## α-cristobalite SiO2(101) slab bearing 4.9 single silanols (≡Si-OH) per square nanometer of surface, band of the O-C stretch of CH3 bonded to O (the 3rd highest in wavenumber of 3 such; one mode per cell) at the reacting site before the step O-Hf(OMe)3* + H2O → O-Hf(OH)(OMe)2* + MeOH (earlier: Hf(OMe)4 monomer binds at O-H and loses OMe as MeOH), computational cell 1.6 nm² in area
rev-vdW-DF2 results
remark: not checked against measurements
IR intensity per cell with the field normal to the surface: 0.5 km/mol